Computed values

According to r2SCAN with spin–orbit coupling + Boltzmann transport with a constant mean free path, tetragonal BaCu₂Sb₂ (space group P4/nmm, #129) (structure optimized with r2SCAN) (remark: the same calculation in r2SCAN missed its lab check; so anisotropic that a polycrystal's value can lie far from the mean) has an ordinary weak-field Hall coefficient at 295 K (negative if electron-like) (field along a) of 7.48 ×10⁻¹⁰ m³/C, an ordinary weak-field Hall coefficient at 295 K (negative if electron-like) (field along c) of 2.34 ×10⁻¹⁰ m³/C and an ordinary weak-field Hall coefficient at 295 K (negative if electron-like) (averaged over directions) of 5.76 ×10⁻¹⁰ m³/C.
At the harmonic transition-state theory on r2SCAN+rVV10//rev-vdW-DF2 level, the surface reaction cyclo[CH₂CH₂CH₂CH₂CH₂](ads) → cyclo[CH₂CH₂CH₂CH₂CH](ads) + H(ads) on Al₃Sc(111) with mixed Al/Sc termination (remark: the same calculation in rev-vdW-DF2 missed its lab check on barriers) shows a log10 of the forward rate constant in s⁻¹ (200 °C) of 2.1, a log10 of the forward rate constant in s⁻¹ (300 °C) of 3.9, a log10 of the forward rate constant in s⁻¹ (400 °C) of 5.2, a log10 of the backward rate constant in s⁻¹ (300 °C, per site at unit coverages) of 4.2 and a log10 of the reaction probability per collision from the gas (300 °C) of -8.4.